Compound  Case  Theory  Remark  Result
amorphous indium-zinc oxide (5:1 In:Zn)  O atom (bonded to 2 In and 1 Zn; 2.75 Å from the defect) at an O vacancy (charge 0; the missing O was bonded to 1 In and 2 Zn; nearest metals In at 1.7 Å, Zn at 1.7 Å, Zn at 2.6 Å, In at 3.5 Å and In at 3.6 Å)  LAK on r2SCAN geometries  such values missed their lab check; a learned potential made the glass  ¹⁷O quadrupole coupling C_Q (eQV_zz/h) 4.52 MHz
amorphous indium-zinc oxide (1:3 In:Zn)  O atom (bonded to 2 In and 2 Zn at 2.07 to 2.29 Å), defect-free, quenched sample 3  r2SCAN with semicore states  such values missed their lab check; a learned potential made the glass  ¹⁷O quadrupole coupling C_Q (eQV_zz/h) -2.35 MHz
amorphous In-Ga-Zn oxide (In:Ga:Zn = 2:3:1)  O atom (bonded to 2 In, 1 Ga and 1 Zn; to 1 In, 1 Ga and 1 Zn without the defect; 3.42 Å from the defect) at an O vacancy holding one H (charge -1; as H on metal; the missing O was bonded to 1 In, 2 Ga and 1 Zn; nearest metals Zn at 1.5 Å, Ga at 1.8 Å, Ga at 2.1 Å, Zn at 2.6 Å and In at 3.6 Å)  DFT-r2SCAN  such values missed their lab check; a learned potential made the glass; metals trap two of the electrons, and in HSE06 such forms are almost never as stable as charge +1  ¹⁷O quadrupole coupling C_Q (eQV_zz/h) 3.48 MHz; quadrupole asymmetry parameter η 0.35
a-InGaZnO (In:Ga:Zn = 1:1:4)  O atom (bonded to 2 Ga and 1 Zn; 2.97 Å from the defect) at an O vacancy holding one H (charge -1; as H on metal; the missing O was bonded to 2 Ga and 1 Zn; nearest metals Ga at 1.8 Å, Zn at 1.9 Å, Ga at 2.7 Å, Ga at 3.1 Å and Ga at 3.4 Å)  DFT-r2SCAN  such values missed their lab check; a learned potential made the glass; it may ionize in a larger cell; metals trap two of the electrons, and in HSE06 such forms are almost never as stable as charge +1  ¹⁷O quadrupole coupling C_Q (eQV_zz/h) 4.88 MHz; quadrupole asymmetry parameter η 0.63
amorphous In-Ga-Zn oxide (In:Ga:Zn = 10:1:1)  O atom (bonded to 3 In and 1 Ga; 3.32 Å from the defect) at interstitial H (charge -1; as H on metal; nearest metals In at 1.8 Å, In at 2.7 Å, In at 2.7 Å, In at 3.1 Å and In at 3.1 Å)  DFT-r2SCAN  such values missed their lab check; a learned potential made the glass; usually not the lowest form at this charge  ¹⁷O quadrupole coupling C_Q (eQV_zz/h) 2.08 MHz; quadrupole asymmetry parameter η 0.72
amorphous Ga-Zn oxide (Ga:Zn = 5:1)  O atom (bonded to 3 Ga; 3.62 Å from the defect) at an O vacancy holding one H (charge +1; as H on metal; the missing O was bonded to 3 Ga; nearest metals Ga at 1.8 Å, Ga at 2.0 Å, Ga at 2.0 Å, Zn at 3.2 Å and Ga at 3.4 Å)  LAK on r2SCAN geometries  such values missed their lab check; a learned potential made the glass; includes a lasting rearrangement of the glass  ¹⁷O quadrupole coupling C_Q (eQV_zz/h) 3.81 MHz
a-InGaZnO (In:Ga:Zn = 3:1:2)  O atom (bonded to 3 In and 1 Zn at 1.99 to 2.18 Å), defect-free, quenched sample 5  DFT-r2SCAN  such values missed their lab check; a learned potential made the glass; the sign means little, as η is near 1  ¹⁷O quadrupole coupling C_Q (eQV_zz/h) 1.41 MHz; quadrupole asymmetry parameter η 0.91
low-density amorphous structure of InGaZnO$_4$ at 5.53 grams per cubic centimetre  O atom (neighbours Ga at 1.87 Å (which has 4 O), Zn at 2.02 Å (4 O), Zn at 2.05 Å (4 O), Ga at 2.13 Å (4 O); 2.53 Å from the defect) at an O vacancy holding two H (charge 0; as two H on metals; the missing O was bonded to 2 In, 1 Ga and 1 Zn; nearest metals Ga at 1.7 Å, Zn at 2.1 Å, In at 2.5 Å, In at 2.8 Å and Ga at 2.9 Å)  DFT-r2SCAN  such values missed their lab check; a learned potential made the glass; the sign means little, as η is near 1  ¹⁷O quadrupole coupling C_Q (eQV_zz/h) 2.76 MHz; quadrupole asymmetry parameter η 0.92
a-InGaZnO (In:Ga:Zn = 5:1:3)  O atom (bonded to 3 In; 1.78 Å from the defect) at interstitial H (charge -1; as a hydroxyl; nearest metals Zn at 2.3 Å, Zn at 2.6 Å, Zn at 2.6 Å, In at 2.7 Å and Ga at 3.0 Å)  LAK on r2SCAN geometries  such values missed their lab check; a learned potential made the glass; it may ionize in a larger cell; metals trap two of the electrons, and in HSE06 such forms are almost never as stable as charge +1; the sign means little, as η is near 1  ¹⁷O quadrupole coupling C_Q (eQV_zz/h) -3.58 MHz
a-InGaZnO (In:Ga:Zn = 3:1:1)  O atom (bonded to 2 In and 2 Zn; 3.10 Å from the defect) at an O vacancy (charge 0; the missing O was bonded to 3 In; nearest metals In at 1.7 Å, In at 1.8 Å, In at 2.2 Å, In at 3.2 Å and Ga at 3.6 Å)  DFT-r2SCAN  such values missed their lab check; a learned potential made the glass; the sign means little, as η is near 1  ¹⁷O quadrupole coupling C_Q (eQV_zz/h) -3.09 MHz; quadrupole asymmetry parameter η 0.96
a-InGaZnO (In:Ga:Zn = 2:2:1)  O atom (bonded to 2 In, 1 Ga and 1 Zn; 3.43 Å from the defect) at interstitial H (charge +1; as a hydroxyl; nearest metals Ga at 2.4 Å, In at 2.5 Å, Zn at 2.8 Å, Ga at 2.9 Å and In at 3.4 Å)  DFT-r2SCAN  such values missed their lab check; a learned potential made the glass  ¹⁷O quadrupole coupling C_Q (eQV_zz/h) 3.10 MHz; quadrupole asymmetry parameter η 0.84
amorphous indium-zinc oxide (2:1 In:Zn)  O atom (bonded to 3 In; to 4 In without the defect; 3.12 Å from the defect) at an O vacancy holding one H (charge +1; as H on metal; the missing O was bonded to 4 In; nearest metals In at 2.1 Å, In at 2.2 Å, In at 2.6 Å, In at 3.0 Å and In at 3.5 Å)  DFT-r2SCAN  such values missed their lab check; a learned potential made the glass; the sign means little, as η is near 1  ¹⁷O quadrupole coupling C_Q (eQV_zz/h) 3.06 MHz; quadrupole asymmetry parameter η 0.97
a-InGaZnO (In:Ga:Zn = 4:1:1)  O atom (bonded to 2 In and 1 Ga; 3.76 Å from the defect) at interstitial H (charge +1; as a hydroxyl; nearest metals Ga at 2.5 Å, In at 2.5 Å, In at 2.5 Å, Zn at 2.7 Å and In at 3.3 Å)  DFT-r2SCAN  such values missed their lab check; a learned potential made the glass  ¹⁷O quadrupole coupling C_Q (eQV_zz/h) 4.56 MHz; quadrupole asymmetry parameter η 0.10
amorphous In-Ga-Zn oxide (In:Ga:Zn = 5:1:6)  O atom (of a hydroxyl; neighbours Zn at 2.08 Å (which has 4 O), Zn at 2.13 Å (5 O), Zn at 2.16 Å (5 O); H at 0.978 Å; 0.98 Å from the defect) at interstitial H (charge -1; as a hydroxyl; nearest metals Zn at 2.3 Å, Zn at 2.4 Å, Zn at 2.8 Å, Zn at 2.8 Å and In at 2.8 Å)  LAK on r2SCAN geometries  such values missed their lab check; a learned potential made the glass; it may ionize in a larger cell; metals trap two of the electrons, and in HSE06 such forms are almost never as stable as charge +1; includes a lasting rearrangement of the glass  ¹⁷O quadrupole coupling C_Q (eQV_zz/h) -5.68 MHz; quadrupole asymmetry parameter η 0.37
a-InGaZnO (In:Ga:Zn = 3:2:1)  O atom (of a hydroxyl; neighbours In at 2.10 Å (which has 5 O), Zn at 2.17 Å (5 O), In at 2.41 Å (4 O); H at 0.979 Å; 0.98 Å from the defect) at interstitial H (charge -1; as a hydroxyl; nearest metals Zn at 2.3 Å, In at 2.5 Å, Ga at 2.6 Å, In at 2.8 Å and In at 3.4 Å)  HSE06 on r2SCAN geometries  such values missed their lab check; a learned potential made the glass; it may ionize in a larger cell; metals trap two of the electrons, and in HSE06 such forms are almost never as stable as charge +1  ¹⁷O quadrupole coupling C_Q (eQV_zz/h) -5.14 MHz; quadrupole asymmetry parameter η 0.50
am-Ga$_2$O$_3$  O atom (bonded to 3 Ga at 1.82 to 2.20 Å), defect-free, quenched sample 4  DFT-r2SCAN  such values missed their lab check; a learned potential made the glass  ¹⁷O quadrupole coupling C_Q (eQV_zz/h) 5.65 MHz; quadrupole asymmetry parameter η 0.54
a-InGaZnO (In:Ga:Zn = 1:1:2)  O atom (bonded to 1 Ga and 3 Zn at 1.83 to 2.27 Å), defect-free, quenched sample 4  r2SCAN with semicore states  such values missed their lab check; a learned potential made the glass  ¹⁷O quadrupole coupling C_Q (eQV_zz/h) -2.48 MHz
am-In$_2$O$_3$  O atom (bonded to 3 In; 2.84 Å from the defect) at interstitial H (charge +1; as a hydroxyl; nearest metals In at 2.6 Å, In at 2.6 Å, In at 2.8 Å, In at 2.8 Å and In at 3.5 Å)  DFT-r2SCAN  such values missed their lab check; a learned potential made the glass  ¹⁷O quadrupole coupling C_Q (eQV_zz/h) 4.03 MHz; quadrupole asymmetry parameter η 0.32
amorphous indium-gallium oxide (2:1 In:Ga)  O atom (bonded to 2 In and 1 Ga; 2.67 Å from the defect) at interstitial H (charge +1; as a hydroxyl; nearest metals Ga at 2.4 Å, In at 2.4 Å, Ga at 2.6 Å, Ga at 2.6 Å and In at 2.8 Å)  HSE06 on r2SCAN geometries  such values missed their lab check; a learned potential made the glass; includes a lasting rearrangement of the glass  ¹⁷O quadrupole coupling C_Q (eQV_zz/h) 4.37 MHz
amorphous indium-gallium oxide (1:1 In:Ga)  O atom (bonded to 4 In at 2.15 to 2.24 Å), defect-free, quenched sample 4  LAK on r2SCAN geometries  such values missed their lab check; a learned potential made the glass  ¹⁷O quadrupole coupling C_Q (eQV_zz/h) 2.56 MHz
a-InGaZnO (In:Ga:Zn = 1:2:1)  O atom (bonded to 2 In and 1 Ga; 2.81 Å from the defect) at an O vacancy holding one H (charge +1; as H on metal; the missing O was bonded to 2 In and 1 Ga; nearest metals In at 2.0 Å, In at 2.1 Å, Ga at 3.0 Å, In at 3.3 Å and Zn at 3.3 Å)  DFT-r2SCAN  such values missed their lab check; a learned potential made the glass  ¹⁷O quadrupole coupling C_Q (eQV_zz/h) 3.18 MHz; quadrupole asymmetry parameter η 0.58
a-InGaZnO (In:Ga:Zn = 4:2:3)  O atom (bonded to 2 In and 2 Zn; 3.04 Å from the defect) at interstitial H (charge +1; as a hydroxyl; nearest metals In at 2.6 Å, In at 2.7 Å, Zn at 2.9 Å, In at 3.2 Å and In at 3.3 Å)  HSE06 on r2SCAN geometries  such values missed their lab check; a learned potential made the glass; the sign means little, as η is near 1  ¹⁷O quadrupole coupling C_Q (eQV_zz/h) 1.55 MHz
amorphous gallium-zinc oxide (1:2 Ga:Zn)  O atom (bonded to 1 Ga and 2 Zn at 1.81 to 1.88 Å), defect-free, quenched sample 1  r2SCAN with semicore states  such values missed their lab check; a learned potential made the glass  ¹⁷O quadrupole coupling C_Q (eQV_zz/h) 4.43 MHz
a-InGaZnO (In:Ga:Zn = 2:1:1)  O atom (bonded to 2 In, 1 Ga and 1 Zn at 1.89 to 2.37 Å), defect-free, quenched sample 5  HSE06 on r2SCAN geometries  such values missed their lab check; a learned potential made the glass  ¹⁷O quadrupole coupling C_Q (eQV_zz/h) 3.23 MHz